DFT results

1. Cr2HF (space group P-4m2), at 3 GPa: PBEsol (remark: not the ground state) net magnetic moment μ 1.02 μB/atom
2. SnSi4C5 (space group P3m1): PBEsol m_h* (harmonic average over directions) 0.602 m_0, G_VRH 152.0 GPa, Young's modulus (Voigt–Reuss–Hill average) 363.1 GPa, elastic stiffness coefficient c11 421.3 GPa, elastic stiffness coefficient c12 100.1 GPa
3. potassium cadmium antimonide (KCdSb) (space group P4/nmm): PBEsol lowest zone-center optical phonon frequency (negative if imaginary) 35.79 cm-1
4. lithium lead gallium telluride (Li3PbGaTe4) (space group P-43m): BLYP theoretical VBM–CBM gap 0.26 eV
5. PTaBr8 (space group P2/m): PBE+D3(BJ) (remark: doubtful: the gap is so narrow that the bands may be inverted) m_h* (harmonic average over directions) 1.184 m_0
6. Fe2AlO4 spinel, +1.2% shear strain between [001] and [110]: PBEsol mean nearest-neighbour (NN) spacing 1.875 Å, shortest Fe nearest-neighbour distance 2.067 Å, d_max from Fe to its first coordination shell 2.073 Å
7. HfSi2N4 (space group R3m): HSE06@PBE theoretical VBM–CBM gap 3.54 eV
8. cobalt platinum silicide (CoPtSi2) (space group Pmc2_1): PBEsol mean atomic volume 13.1 Å3/atom
9. Li2TaAsO6 (space group P4/m): PBE density 5.776 g/cm^3, mean nearest-neighbour (NN) spacing 1.968 Å, a-axis lattice constant 5.214 Å, cell parameter along the c axis 3.867 Å, mean As-site bond distance (CN = 6) 1.866 Å
10. potassium lanthanum titanium oxide (KLaTi2O6) (space group I-42m): MACE-MPA-0 (machine-learned potential) lowest zone-center optical phonon frequency (negative if imaginary) -108.5 cm-1
11. lead niobium oxide (PbNbO3) (space group Pm-3m), on the lattice of BaNbO3: PET-OMAD-S (machine-learned potential) G_VRH 56.64 GPa, Young's modulus (Voigt–Reuss–Hill average) 153.2 GPa, elastic stiffness coefficient c11 313.1 GPa, elastic stiffness coefficient c12 101.9 GPa, elastic stiffness coefficient c44 36.34 GPa, Poisson's ratio (Voigt–Reuss–Hill average) 0.352
12. hafnium nickel silicide (HfNiSi2) (space group P4/mmm): WC electronic DOS in a window of about ±0.2 eV centered on the Fermi energy 0.466 states/eV per atom
13. InBNP (space group P-6m2): PBE+D3 (remark: without LO-TO splitting) top zone-centre optical mode 723 cm-1
14. Ru-Co-Pt-Al compound Ru2Co2PtAl5 (space group P4mm): MACE-MPA-0 (machine-learned potential) lowest zone-center optical phonon frequency (negative if imaginary) 67.53 cm-1
15. Hf2Zr2C3N (space group R3m): MACE-MPA-0 (machine-learned potential) (remark: without LO-TO splitting) top zone-centre optical mode 646 cm-1
16. Mo2S3Se (space group P3m1), +3% biaxial strain in the (0001) plane: GFN1-xTB (tight binding) (remark: doubtful: it relaxed to a cell whose proportions differ from the given one's by over 8%) m_h* (harmonic average over directions) 1.238 m_0, total energy per atom referenced to zero strain 17.54 meV atom⁻¹, half-trace of the in-plane stress tensor (compression negative) 4.841 GPa